Calculated properties

r²SCAN ΔSCF on r²SCAN+rVV10 geometries run on hydroxylated wurtzite ZnO(0001), with 5.6 bridging OH per nm², C atom (in C5H14NOSn; bonded to 3 H and N; one of 2 alike) of the adsorbed product of the step O-Sn(iPr)(NMe2)2* + H2O → O-Sn(iPr)(NMe2)(OH)* + HNMe2 (earlier: Sn(iPr)(NMe2)3 binds at O-H and loses NMe2 as HNMe2), coverage 0.92 per nm² (remark: its lab check passed, but had no case like this; the slab has an unscreened polarization field; the slab's own field lowers the top's lines by roughly 0.2 eV against the substrate's; the product may have lower forms) finished: core-level C 1s binding energy (from the vacuum level of the adsorbate-free surface, calibrated to one measured line) = 288.63 eV
r²SCAN+rVV10//rev-vdW-DF2 run on SiH3N(CH3)2(a) → SiH2N(CH3)2(a) + H(a) on Si-terminated C54-TiSi2(111) with 8.8 atoms/nm² of predeposited Si, 1.36 nm² cell (remark: the same calculation in rev-vdW-DF2 missed its lab check on clean surfaces' barriers; it binds differently on the clean surface) finished: energy of the transition state less that on the clean surface, both relative to the gas = 0.81 eV
ωB97M-V//ωB97X-D3(BJ) run on vapor-phase exchange reaction [Nb(N(CH3)2)5] + Si2H6 → [NbH(N(CH3)2)4] + CH3N(CH3)SiH2SiH3 finished: Eckart tunneling factor at the highest transition state (100 °C) = 1, Eckart tunneling factor at the highest transition state (200 °C) = 1, Eckart tunneling factor at the highest transition state (300 °C) = 1, Eckart tunneling factor at the highest transition state (400 °C) = 1
optB86b-vdW run on 3-layer stack of α-In2Se3-type Ga2Se3 (fourfold side down) in AbBcA BaAcB AbBcA stacking, sites lettered from the bottom, anions in capitals (remark: not checked against measurements; rough, as the gap is nearly or fully closed) finished: electrostatic potential step (vacuum above minus below) = -2141.6 mV, out-of-plane 2D polarization (positive upward) = -18.962 pC/m
HSE06 run on In_Hf defect near the interface between amorphous HfO2 and the amorphous InGa3Zn2O8 beneath it, 0.6 Å into the amorphous HfO2 from interface 2, at a site bonded to 6 O (remark: one site in one model) finished: net spin moment (charge state 0) = 1 μB, length of the In atom's shortest bond, to O (charge state 0) = 2.054 Å, intrinsic atomic orbital (IAO) charge of the In atom (charge state 0) = 1.16 e, largest Hirshfeld spin of one atom, on O (charge state 0) = 0.50 μB
PBEsol run on Mo_Co at the Si-terminated CoSi2(111)/N-terminated WC-type TaN(0001) coincidence interface, one solute atom per 0.86 nm², matched at 7:12 surface cells, rotated by 10.9°, TaN strained by -2.2% and -2.2% (remark: the same calculation in r2SCAN missed its lab check; an idealized interface, with no sites tried inside the TaN; a lower structure may exist; the clean interface may be only metastable; the conductor would break within itself first; the fracture surfaces are metastable) finished: Rice-Wang change in the work of separation per solute atom (negative if embrittling) (solute on the TaN fracture surface) = 0.18 eV
optB88-vdW//rev-vdW-DF2 run on SiH2I2* dissociation to SiH2I* + I* on the Co/Si termination of CoSi(100), EtCp-precovered at 1.9 nm⁻², 1.56 nm² cell (remark: not checked against measurements; it may split as it lands) finished: reaction energy (each species adsorbed separately) = -0.71 eV
HSE06 on r²SCAN geometries run on amorphous GaZnO_x (Ga/Zn = 5/1), O atom (neighbours Ga at 1.86 Å (which has 4 O), Ga at 1.99 Å (3 O), Ga at 2.15 Å (5 O), Ga at 2.20 Å (5 O); 3.99 Å from the defect) at an O vacancy holding one H (charge 0; as H on metal; the missing O was bonded to 2 Ga and 1 Zn; nearest metals Ga at 1.6 Å, Zn at 2.1 Å, Ga at 2.8 Å, Ga at 3.1 Å and Ga at 3.2 Å) (remark: a learned potential made the glass; this form is never the stable one in HSE06) finished: net s spin on the atom (in its PAW sphere) = 0.010 electrons, net p spin on the atom (in its PAW sphere) = 0.047 electrons
HSE06 + one-dimensional multiphonon theory run on anatase titania [I4_1/amd], nitrogen substituting for oxygen, net spin 1 μB at charge 0 and 0 μB at charge -1 (remark: one charge is never the lowest (negative U); other routes probably dominate; depends on where the coupling is taken; such values missed their lab check badly, and real capture can be far faster) finished: direct multiphonon capture cross-section at 300 K (electron capture at charge 0) = 3e-19 cm², direct multiphonon capture cross-section at 150 K (electron capture at charge 0) = 2.7e-19 cm², direct multiphonon capture cross-section at 450 K (electron capture at charge 0) = 4e-19 cm², direct multiphonon capture coefficient at 300 K (electron capture at charge 0) = 3.8e-12 cm³/s, activation energy of the capture cross-section near 300 K (electron capture at charge 0) = 0.01 eV
r²SCAN+rVV10 run on freestanding (001)-oriented ZrO2 thin film 6 cation layers thick, cut from the ferroelectric orthorhombic Pca2_1 phase, polar axis c, 1×2 cell, with 2 × (OH⁻ added on the positive face and H⁺ added on the negative face), doped with 2 Nd for Zr and 1 O vacancy per 53 Å² cell, dopants in the outermost cation layer at the polarization's positive face (remark: this method missed its lab check; includes a lasting rearrangement of the host; includes a rearrangement of a face with the dopants in the middle) finished: segregation energy from the film's middle (negative if favorable) = -0.583 eV per Nd
PBEsol on HSE06 geometries run on hexagonal lanthanum(III) oxide [P-3m1], germanium substituting for lanthanum adjacent to a vacancy on the oxygen sublattice, charge 0, spin 1/2, on the O site with 4 La at a mean 2.39 Å, about Cs symmetry, nucleus: O with 5 La at 2.40 to 2.85 Å, 3.19 Å from the atom with the most spin (remark: this charge is never the stable one) finished: isotropic ¹⁷O hyperfine coupling a = -11.7 MHz, axial ¹⁷O hyperfine coupling b (A∥ = a + 2b) = -3.17 MHz, quadrupole coupling eQVzz/h of ¹⁷O = 1.18 MHz, net spin on the atom (in its Voronoi cell) = 0.034 electrons
RPBE//rev-vdW-DF2 run on Hf(NH2)CpCl2 adsorbed on Hf/N-terminated HfN(100) (remark: the same calculation in rev-vdW-DF2 missed its lab check) finished: formation energy (against Hf(s), CH4(g), HCl(g), NH3(g) and H2(g)) = 0.53 eV
PBEsol ΔSCF on r²SCAN+rVV10 geometries run on clean (111) surface of aluminum, I atom (bonded to Si, and to Al of the surface; one of 2 alike) of intact adsorbed SiH2I2, coverage 0.91 per nm² (remark: its lab check passed, but had no case like this) finished: core-level I 3d5/2 binding energy (from the Fermi level, calibrated to one measured line) = 619.50 eV
HISS run on a Si dangling bond (backed by two Si and one O) near the interface of SiO2 on Si(001) (model 3), 0.7 Å into the Si from interface 2, total charge +1, reaction: Si-H + H in a bond of the channel → bare Si + H2 (remark: one path at one site in one model; the H2 is bound to the site; the same calculation in HSE06 missed its lab check) finished: forward barrier = 1.35 eV, reverse barrier = 0.90 eV, reaction energy (final less initial state) = 0.45 eV
B3LYP-D4/C-PCM run on first intermediate of Si-Si bond rupture in the silicon model cluster Si(SiH3)2(OH)-SiH3 by OH⁻ in water, no further explicit waters, etchant at 1 mol/L, associative path; at this point: adduct finished: Si-Si distance (bond to the leaving group) = 2.360 Å
LAK on r²SCAN geometries run on ZnO (space group P63mc) doped with 2.6×10²¹ cm⁻³ P (6.25% of the Zn sublattice), periodic array of neutral dopants, at the undoped r2SCAN lattice, site symmetry m, no spin-orbit coupling (remark: not checked against measurements) finished: shift on doping of the lowest level into which the conduction band edge splits = -1.768 eV, spectral weight of the lowest level into which the conduction band edge splits = 9 %, shift on doping of the second-lowest level into which the conduction band edge splits = 0.524 eV, spectral weight of the second-lowest level into which the conduction band edge splits = 71 %
rev-vdW-DF2 run on CHOH adsorbed on the MeCp-precovered Ir(111) surface (1.9 MeCp/nm²), 1.61 nm² cell finished: net Bader charge on the adsorbate = 0.04 e, work function change on adsorption = -0.10 eV, highest harmonic wavenumber of the adsorbate = 3059 cm-1
HSE06 run on O_i near the interfaces of the Hf0.5Zr0.5O2/SiO2/Si(001) stack, 1.5 Å into the amorphous SiO2 from interface 2, the first interface of SiO2 with Hf0.5Zr0.5O2, bonded to 1 O + 1 Si at charge 0, bonded to 2 Si at charge -2 (remark: one site in one model; the defect moves or rebonds away from this site; not converged with the cell's size; its depth differs with its charge; this method missed its lab check) finished: effective correlation energy U (charge -1) = -1.15 eV
r²SCAN run on amorphous indium gallium zinc oxide with an atomic ratio of In:Ga:Zn = 1:4:1, O atom (neighbours Ga at 1.78 Å (which has 3 O), Zn at 1.94 Å (5 O), Zn at 2.03 Å (5 O); 3.08 Å from the defect) at an O vacancy holding one H (charge 0; as H on metal; the missing O was bonded to 1 In and 2 Ga; nearest metals Ga at 1.7 Å, In at 2.2 Å, Ga at 2.9 Å, Ga at 3.2 Å and Ga at 3.6 Å) (remark: not checked against measurements; a learned potential made the glass; it may ionize in a larger cell; this form is never the stable one in HSE06) finished: isotropic ¹⁷O hyperfine coupling = -42.1 MHz, principal ¹⁷O hyperfine value (smallest in size) = -25.4 MHz, principal ¹⁷O hyperfine value (middle in size) = -25.6 MHz, principal ¹⁷O hyperfine value (largest in size) = -75.4 MHz
RPBE ΔSCF on r²SCAN+rVV10 geometries run on clean (111) surface of rhodium, Si atom (bonded to H and 3 Cl) of intact adsorbed SiHCl3, coverage 1.01 per nm² (remark: not checked against measurements; at best metastable, as a reacted form is lower) finished: core-level Si 2p3/2 binding-energy shift (relative to Si bonded to H and 3 Cl in gaseous SiHCl3, after adding the adsorbate-free surface's work function) = -1.51 eV
HSE06 + one-dimensional multiphonon theory run on HfZrO4 [Pc], Sc on Hf's site next to a vacancy of O, on the O site with 2 Hf + 1 Zr neighbours at a mean 2.11 Å, net spin 1 μB at charge -2 and 0 μB at charge -3, in a metastable form at charge -2 (remark: the pair isn't bound at some charges; depends on where the coupling is taken; such values missed their lab check badly, and real capture can be far faster) finished: direct multiphonon capture cross-section at 300 K (electron capture at charge -2) = 1.2e-17 cm², direct multiphonon capture cross-section at 150 K (electron capture at charge -2) = 6.1e-19 cm², direct multiphonon capture cross-section at 450 K (electron capture at charge -2) = 5.5e-17 cm², direct multiphonon capture coefficient at 300 K (electron capture at charge -2) = 1.1e-10 cm³/s, activation energy of the capture cross-section near 300 K (electron capture at charge -2) = 0.10 eV
HSE06 on r²SCAN geometries run on amorphous InZnO_x (In/Zn = 1/2), O atom (bonded to 1 In and 3 Zn; 2.63 Å from the defect) at interstitial H (charge +1; as a hydroxyl; nearest metals Zn at 2.4 Å, Zn at 2.5 Å, Zn at 2.6 Å, Zn at 2.7 Å and In at 2.7 Å) (remark: such values missed their lab check; a learned potential made the glass) finished: quadrupole coupling C_Q of ¹⁷O = 5.17 MHz
LC-ωPBE run on three-coordinated Si defect (2 × Si, 1 × O neighbors) near the interface of Si(001) with HfSiO4, 0.7 Å into the Si from interface 1, the upper (001) face of Si against HfSiO4, total charge 0, reaction: among the atoms of Si• + HCl, a step that breaks O-Hf and O-H and forms Si-H and Si-Cl (remark: one path at one site in one model; a more direct path may be much lower; the start was held apart, and is no minimum; not checked against measurements) finished: forward barrier = 0.70 eV
ωB97X-D3(BJ) run on gas-phase protonolysis TS for BHBr2 + H2 → BH2Br + HBr, singlet path finished: magnitude of the imaginary frequency = 808 cm-1, B-H distance (additional bond between the two reactants) = 1.47 Å, B-H Mayer bond order (additional bond between the two reactants) = 0.20, total Hirshfeld charge on the first reactant's atoms = -0.12 e